[r²SCAN+rVV10] α-cristobalite SiO2(101) with 4.9 single silanols per nm², band of the bend of OH bonded to Si (mixed with the Si-O stretch of OH bonded to Si; motion of the slab's own bonds; 5 modes per cell) at the reacting site after the step O-HfCl3* + Me2NNH2 → O-HfCl2(NHNMe2)* + HCl (earlier: HfCl4 binds at O-H and loses Cl as HCl), 1.6 nm² cell (remark: the product may have lower forms): share of the named motion in the band = 49 %